Task: estimate the DFT (LDA) result for triclinic C₁₂H₁₂F₁₂ (space group P1̄) (remark: doubtful).
Answer: mean electron mass 2.58 m_e

Q: What does DFT-r2SCAN give for monoclinic KLaRu₂O₆ (space group C2/m)?
A: The mean electron mass is 1.62 m_e.

Task: estimate the DFT-r2SCAN result for monoclinic copper(I) sulfate (space group P2/c).
Answer: mean electron mass 0.70 m_e

Q: What does TASK give for rhombohedral Y₃ScO₆ (space group R3̄)?
A: The mean electron mass is 1.69 m_e.

Q: What does DFT-r2SCAN give for tetragonal Ag₂CdSiS₄ (space group I4̄2m)?
A: The mean electron mass is 0.21 m_e.

Task: estimate the HSE06+D3(BJ) result for triclinic C₈H₆N₂O₂S₄ (space group P1̄).
Answer: mean electron mass 0.98 m_e

Q: What does DFT-r2SCAN give for orthorhombic Li₂HgGeS₂Se₂ (space group Fmm2) (biaxial ε_∥ = +1%, (001) plane)?
A: The mean electron mass is 0.19 m_e.

Q: What does GLLB-SC give for orthorhombic strontium stannate (space group Imma) (uniaxial strain ε = +1.2% along [010])?
A: The mean electron mass is 0.34 m_e.

Task: estimate the revTPSS result for tetragonal CsAuBr3 perovskite (space group I4/mmm).
Answer: mean electron mass 0.18 m_e

Task: estimate the DFT-r2SCAN result for tetragonal ordered Mg₀.₅Hg₀.₅GeAs₂ (space group I4̄).
Answer: mean electron mass 0.03 m_e

Task: estimate the DFT-HSE06 result for InSc3STe5 (space group Cm).
Answer: mean electron mass 0.38 m_e

Q: What does DFT-PBEsol give for cubic Lu₂Ni₂O₇ (space group Fd3̄m)?
A: The mean electron mass is 0.84 m_e.

Task: estimate the DFT (LDA) result for triclinic C₈H₉NOS (space group P1̄) (under 1.5 GPa) (remark: doubtful).
Answer: mean electron mass 2.81 m_e

Q: What does DFT-PBEsol give for rhombohedral ordered Rb₀.₅NaLi₁.₅P (space group R3̄m)?
A: The mean electron mass is 0.17 m_e.

Task: estimate the DFT-PBEsol result for cubic Cs₂SiH₆ (space group Fm3̄m) (uniaxial strain ε = -1% along [001]).
Answer: mean electron mass 0.42 m_e

Task: estimate the HSE06+D3(BJ) result for monoclinic C₈H₁₀P₂ (space group P2₁/c) (remark: doubtful).
Answer: mean electron mass 1.71 m_e

Q: What does rev-vdW-DF2 give for monoclinic CaGeCl₄ (space group C2/m) (fixed CaSnCl₄ cell) (remark: doubtful)?
A: The mean electron mass is 0.85 m_e.

Q: What does DFT-r2SCAN give for MgHCl (space group P63/mmc) (+2.25% biaxial strain in the (11-20) plane)?
A: The mean electron mass is 0.42 m_e.

Task: estimate the r²SCAN+D3(BJ) result for monoclinic AgNCO (space group P2₁/m) (under 4.5 GPa).
Answer: mean electron mass 1.45 m_e

Q: What does r²SCAN+D3(BJ) give for monoclinic antimony pentachloride (space group P2₁/c)?
A: The mean electron mass is 1.07 m_e.

Q: What does r²SCAN+D3(BJ) give for monoclinic indium monoselenide (space group C2/m) (remark: doubtful: it relaxed to a cell whose proportions differ from the given one's by over 8%)?
A: The mean electron mass is 0.25 m_e.
When InSe (phase not stated) is measured, the electron mass is 0.143 m_e.

Q: What does AM05 give for cubic calcium metasilicate perovskite?
A: The mean electron mass is 0.39 m_e.

Task: estimate the DFT-r2SCAN result for trigonal Hf₂TiSiC₄ (space group P3m1) (ordered P3m1 structure with 30% unlike-atom pairs).
Answer: mean electron mass 0.71 m_e

Task: estimate the optB88-vdW result for triclinic C₂₂H₂₄S₂ (space group P1̄) (under 2 GPa).
Answer: mean electron mass 4.73 m_e